Within ωB97M-V//ωB97X-D3(BJ), the gas-phase dissociation TaO(OH)(OtBu)2 → Ta(OH)(OtBu)2 + O (remark: not checked against measurements) is found to have a bond dissociation energy at 0 K of 7.85 eV.
An O atom (bonded to 1 Ga and 3 Zn; 3.01 Å from the defect) at an O vacancy with one H 2.1 Å away (charge -1; as H on metal; the missing O was bonded to 1 In, 1 Ga and 1 Zn; the metals nearest to the vacant site are Zn at 1.5 Å, Ga at 1.6 Å, In at 2.4 Å, Ga at 3.1 Å and Zn at 3.3 Å) in a-InGaZnO (In:Ga:Zn = 1:3:2) was studied in r2SCAN (remark: not checked against measurements; a learned potential made the glass; the structure isn't a minimum in HSE06; metals trap two of the electrons, and in HSE06 such forms are almost never as stable as charge +1; without the cell's charged background, about 0.2 eV higher per unit of positive charge; with the core hole its sign may differ), where its O 1s binding energy shift without final-state effects, relative to the O average in the defect-free film equals 0.00 eV and its initial-state chemical shift of the O 1s XPS binding energy from the same atom's defect-free value equals -0.14 eV.